Computed values

Formula & System & Theory & Nearest-neighbour Cd–O distance, charge state +2 [angstrom] & Cd displacement from the ideal lattice site, charge state +2 [angstrom] & Nearest-neighbour Cd–O distance, charge state 0 [angstrom] & Cd displacement from the ideal lattice site, charge state 0 [angstrom] \\
\hline
cubic perovskite SrTiO$_{3}$ & cadmium-for-strontium substitution & DD-RSH-CAM & 2.28 & 0.35 & 2.36 & 0.38 \\